Calculated properties

At the r2SCAN meta-GGA level, monoclinic PdNb4 (C2/m) shows a frequency of the lowest Γ-point optical mode (negative values denote imaginary frequencies) of 79.44 cm⁻¹. At the r2SCAN0 level, rhombohedral Cd3Mg2SSe4 (R3m) ((0001) biaxial strain, ε_∥ = +1.5%, ε_⊥ = 0) shows a calculated band gap of 2.9 eV. At the GGA-PBEsol level, monoclinic LuFCl2 (C2/c) (at a pressure of 12 GPa) shows an average volume per atom of 17 Å^3/atom. At the r2SCAN meta-GGA level, Y2Se3 (Fddd) (on the lattice of Y2S3) shows a calculated minimum direct band gap of 1.320 eV. At the r2SCAN meta-GGA level, CaGeN (P4/nmm) shows a basal-plane resistivity due to electron-phonon scattering at 300 K of 15.03 μΩ-cm, a phonon-limited electrical resistivity ρ_c at 300 K of 221.2 μΩ-cm, an EPC constant λ of 0.596 and a 300 K electron mean free path of 8.588 nm. At the TM level, tetragonal Al2TiSi (I4/mmm) shows a formation enthalpy of -0.5 eV atom⁻¹. At the rev-vdW-DF2 level, tetragonal Hg2SrSi2 (I4/mmm) shows a formation enthalpy of 0.0 eV atom⁻¹. According to PET-OMat-S (machine-learned potential), hexagonal Al2AgCuO4 (P-6m2) (1/1 superlattice) has an average volume per atom of 11 Å^3/atom.